First-principles data

Measurements on PbTe (Fm-3m) find an ionisation energy of 4.9 eV (photoemission threshold). When the (111) surface of rocksalt lead telluride (terminated by a half layer of Pb, with Te beneath, from the bulk band edges) is calculated with r²SCAN+rVV10, the ionization energy is 4.2 eV.

We ran r²SCAN with HSE06 band edges on Te replacing Sb in Rh1 S3 Sb1 in Pnma, #62 (remark: further charges may be stable) and found that its emission width at 300 K (hole capture at charge -1) is 0.30 eV.

We ran r²SCAN on the (100) surface of Au1 Ca1 La1 Pd1 in Amm2, #38 (CaPd-terminated, with LaAu beneath) and found that its work function is 3.0 eV.

We ran HSE06 on Hf replacing Nb in Au3 Nb1 Te4 in P-43m, #215 and found that its transition level above valence band (0/-1) is 0.05 eV and its transition level below conduction band (0/-1) is 1.52 eV.

We ran r²SCAN on the (11-1) surface of Ni1 Pt1 Si2 in P2₁/m, #11 (Ni-terminated, with Si beneath) and found that its surface energy is 1.4 J/m2.

When the (0001) surface of rhombohedral phosphorus (P-terminated, with P beneath) is calculated with r²SCAN+rVV10, the surface energy is 0.2 J/m2.

We ran r²SCAN with HSE06 band edges on an As-on-Al antisite defect in chalcopyrite Ga₀.₅Al₀.₅As (remark: further charges may be stable) and found that its zero phonon line (electron capture at charge +1) is 1.16 eV, its relaxation energy (electron capture at charge +1) is 0.16 eV, its mean phonon energy (electron capture at charge +1) is 27 meV, its lower bound on the Huang Rhys factor (electron capture at charge +1) is 5.8, its classical barrier to nonradiative capture (electron capture at charge +1) is 1.55 eV and its emission peak if radiative (electron capture at charge +1) is 1.00 eV.

When a Zn-on-S antisite defect in 8H-zinc sulphide (on the 2b lattice site, (x, y, z) = (1/3, 2/3, 0.22)) is calculated with r²SCAN with HSE06 band edges, the emission width at 300 K (hole capture at charge +1) is 0.42 eV.

We ran r²SCAN with HSE06 band edges on S replacing P in Ag3 P11 in Cm, #8 (position 2a, x/a = 0.81, y/b = 0, z/c = 0.04) and found that its transition level above valence band (+1/0) is 0.94 eV, its transition level below conduction band (+1/0) is 0.51 eV, its transition level above valence band (0/-1) is 0.96 eV and its transition level below conduction band (0/-1) is 0.48 eV.

We ran r²SCAN with HSE06 band edges on N replacing O in strontium yttrium oxide (SrY₂O₄) in Fd-3m, #227 and found that its transition level above valence band (0/-1) is 2.27 eV and its transition level below conduction band (0/-1) is 3.01 eV.

When O replacing Te in Ge1 Nb2 Te4 in P2₁/c, #14 (at (0.37, 0.74, 0.12), Wyckoff 4e, for the growth condition that minimizes the defect's E_f) is calculated with r²SCAN+rVV10 with HSE06 band edges, the formation energy with Fermi level in mid gap is 2.20 eV.

When a neutral Hg vacancy defect in mercury tungstate (HgWO₄) in C2/c, #15 (mercury-rich environment) is calculated with r²SCAN, the unrelaxed formation energy is 4.93 eV and the change of net moment is 0.0 μB.